Computed values

orthorhombic Al₃B₂As₅ (space group Imm2, no. 44), +3% biaxial strain in the (100) plane, other dimensions held; DFT (PBEsol); ΔE vs. the undeformed cell 23.63 meV atom⁻¹; ⟨σ_∥⟩ (tension positive) 6.294 GPa
trigonal SrCoO₆Br (space group P312, no. 149), +0.5% uniaxial strain along [0001]; DFT (PBEsol); ΔE vs. the undeformed cell 0.120 meV atom⁻¹; uniaxial tensile stress (negative in compression) 0.622 GPa
tetragonal SiSe₂ (space group I-42d, no. 122), +3.6% biaxial strain in the (001) plane; PET-OMat-S (machine-learned potential); ΔE vs. the undeformed cell 3.932 meV atom⁻¹; ⟨σ_∥⟩ (tension positive) 0.754 GPa
rhombohedral In₃GaSe₂S₂ (space group R3m, no. 160), +2% biaxial strain in the (0001) plane, other dimensions held; rVV10; ΔE vs. the undeformed cell 6.170 meV atom⁻¹; ⟨σ_∥⟩ (tension positive) 1.710 GPa
Ti6O (space group P-31m), +2% uniaxial strain along [11-20], other dimensions held; CHGNet 0.3.0 (machine-learned potential); ΔE vs. the undeformed cell 2.195 meV atom⁻¹; uniaxial tensile stress (negative in compression) 2.090 GPa
ZrSn2S5Se (space group P3m1), -1.6% biaxial strain in the (0001) plane; r2SCAN+D3(BJ); ΔE vs. the undeformed cell 6.231 meV atom⁻¹; ⟨σ_∥⟩ (tension positive) -2.730 GPa
orthorhombic LaBiAl₂O₆ (space group Imm2, no. 44), +1.5% uniaxial strain along [100]; DFT-LDA; ΔE vs. the undeformed cell 2.392 meV atom⁻¹; uniaxial tensile stress (negative in compression) 4.793 GPa
hcp Fe (space group P6₃/mmc, no. 194), -1.5% biaxial strain in the (11-20) plane; PET-OMat-S (machine-learned potential); ΔE vs. the undeformed cell 6.770 meV atom⁻¹; ⟨σ_∥⟩ (tension positive) -7.745 GPa
white tin (Sn), -2.4% uniaxial strain along [100]; PET-OMat-S (machine-learned potential); ΔE vs. the undeformed cell 0.629 meV atom⁻¹; uniaxial tensile stress (negative in compression) -0.390 GPa
tetragonal CdAs₂ (space group I4₁22, no. 98), +0.8% uniaxial strain along [001]; DFT-LDA; ΔE vs. the undeformed cell 0.287 meV atom⁻¹; uniaxial tensile stress (negative in compression) 0.514 GPa
Ga5P4Sb (space group Imm2), +0.5% biaxial strain in the (100) plane; PBEsol+D3; ΔE vs. the undeformed cell 0.558 meV atom⁻¹; ⟨σ_∥⟩ (tension positive) 0.840 GPa
Zn2GeSiN4 (space group I-4), -3% biaxial strain in the (001) plane; DFT (PBEsol); ΔE vs. the undeformed cell 17.20 meV atom⁻¹; ⟨σ_∥⟩ (tension positive) -8.486 GPa